First-principles data

At the r²SCAN level, NbV₂SiC₄ (P3m1) shows a formation energy from the elements of -0.04 eV/atom.
At the N12 level, Ti₃Mo₃RhCu (R3) shows a formation energy from the elements of -0.16 eV/atom.
At the r²SCAN level, Os₃RuSe₈ (R3̄) shows a formation energy from the elements of -0.34 eV/atom.
At the PBEsol level, PtZn2 (I4/mmm) shows a formation energy from the elements of -0.33 eV/atom.